Formula & Symmetry & System & Theory & Computed band gap E$_g$ [eV] \\
\hline
ScAl$_5$N$_6$ & P31m & (10$\bar{1}$0)-oriented surface, thickness t = 4.8 Å & HLE16 & 3.21 \\